Computed values

1. 3C-silicon carbide, C-site S, chemical potentials referenced to the elemental phases: rev-vdW-DF2 with HSE06 band edges (remark: not converged with the cell's size; not checked against measurements) formation energy (EF = Eg/2) 0.96 eV, equilibrium charge state for a mid-gap Fermi level 2 e
2. anatase TiO2 [I41/amd], In on Ti's site, with the pure elements as reservoirs: r2SCAN with HSE06 band edges (remark: not checked against measurements) formation energy (EF = Eg/2) 6.34 eV, equilibrium charge state for a mid-gap Fermi level -1 e
3. monoclinic ZrO2 [P21/c], Ge on Zr's site, with the pure elements as reservoirs: HSE06 (remark: a hybrid suits this metal reservoir poorly; not checked against measurements) formation energy (EF = Eg/2) 7.03 eV, equilibrium charge state for a mid-gap Fermi level 0.00 e, defect formation energy of the +2 charge state for EF at the valence band edge 4.98 eV, defect formation energy of the 0 charge state for EF at the valence band edge 7.03 eV, defect formation energy of the -2 charge state for EF at the valence band edge 14.57 eV